Calculated properties

[r2SCAN] B2 InPd: volume = 17.4 Å³/atom
[HSE06] GaAg2Ca3 (No. 123), biaxial ε_∥ = +2%, (100) plane: density of states within about 0.2 eV of the Fermi level = 0.556 states/eV per atom, energy relative to the unstrained cell = 4.436 meV/atom, mean in-plane stress, positive in tension = 1.338 GPa
[GFN1-xTB (tight binding)] Ga7AlN8 (Cm), at 6 GPa: volume = 12.2 Å³/atom
[HSE06+D3] AuS2Cl (No. 20), +1% uniaxial deformation along [100], cell otherwise fixed: calculated band gap = 1.72 eV
[WC] Cs2MgSnS4 (I-42m): volume = 28.8 Å³/atom
[r²SCAN+D3(BJ)+SOC] CIN (No. 160): energy of formation = 0.43 eV/atom; vs measured: formation enthalpy = 0.58397 eV/atom (298 K)
[EAM (force field)] Cu2Fe4Ti5Ta (No. 139): bulk modulus = 139 GPa
[PBEsol] γ-molybdenum monocarbide, biaxial ε_∥ = +0.75%, (0001) plane: density of states within about 0.2 eV of the Fermi level = 0.215 states/eV per atom, mean Fermi velocity = 5.671 10⁵ m/s, energy relative to the unstrained cell = 2.861 meV/atom, mean in-plane stress, positive in tension = 5.821 GPa